Simulation summary

Formula & Space group & Case & Functional & Remark & Bulk modulus [GPa] & observed \\
\hline
cubic perovskite BaTiO$_{3}$ & - & Pm-3m starting model & rigid-ion Morse (force field) & - & 163 & bulk modulus = 200 GPa (cubic perovskite) \\
In$_{6}$AlAs$_{7}$ & I$\bar{4}$m2 & - & SevenNet-0 (machine-learned potential) & - & 44 & - \\
beta-LiPb & - & - & PBE & - & 33 & - \\
zinc-blende InSb & F-43m & - & PW91 & - & 38 & bulk modulus = 47 GPa (zincblende) \\
NaMnH$_{3}$ & Pm$\bar{3}$m & - & SevenNet-0 (machine-learned potential) & not the ground state & 56 & - \\
Ni$_{6}$MgAlC$_{2}$ & P4/mmm & - & MACE-MPA-0 (machine-learned potential) & - & 176 & - \\
Ba$_{2}$LaNbO$_{6}$ & Fm$\bar{3}$m & - & MACE-MPA-0 (machine-learned potential) & - & 122 & - \\
VTaC$_{2}$ & P4/mmm & - & optB88-vdW & - & 308 & - \\
Co$_{2}$Ni$_{2}$SiGe$_{3}$ & Pm & - & PET-OMat-S (machine-learned potential) & - & 154 & - \\
α-GeTe & R3m & - & PBEsol & - & 45 & bulk modulus = 49.9 GPa \\
BiIn$_{3}$O$_{6}$ & R3 & - & MACE-MPA-0 (machine-learned potential) & - & 132 & - \\
PbSnSe$_{2}$ & R$\bar{3}$m & - & PET-OMat-S (machine-learned potential) & - & 46 & - \\
wurtzite HgTe & - & - & PET-OMAD-S (machine-learned potential) & - & 38 & HgTe (phase not stated): bulk modulus = 47.6 GPa (4 K, adiabatic) \\
CrNbCN & R3m & - & PET-OMat-S (machine-learned potential) & - & 256 & - \\
B2AlP2Sb & P3m1 & - & MACE-MPA-0 (machine-learned potential) & - & 95 & - \\
Ni$_{3}$HgO$_{4}$ & Pm$\bar{3}$n & - & PET-OMat-S (machine-learned potential) & - & 96 & - \\
Ni$_{2}$TiO$_{4}$ & Fd$\bar{3}$m & - & PET-OMat-S (machine-learned potential) & - & 178 & - \\
SrCdO2 (strontium cadmium oxide) & No. 166 & - & LDA & - & 128 & - \\
Sn$_{2}$Ge$_{2}$Se$_{3}$Te & Pm & - & rev-vdW-DF2 & - & 26 & - \\
Hf$_{4}$Ir$_{7}$Co & C2/m & - & PET-OMat-S (machine-learned potential) & - & 240 & - \\
PbAlS$_{2}$F & P4/mmm & - & LDA & - & 98 & - \\
CoCu & C2/m & - & MACE-MPA-0 (machine-learned potential) & - & 158 & - \\
Hg4SSe3 & Cm & - & PET-MAD-S 1.6 (machine-learned potential) & - & 48 & - \\
HfTaSiGe & Pmm2 & - & PET-OMAD-S (machine-learned potential) & doubtful: it relaxed to a cell whose proportions differ from the given one's by over 8% & 149 & - \\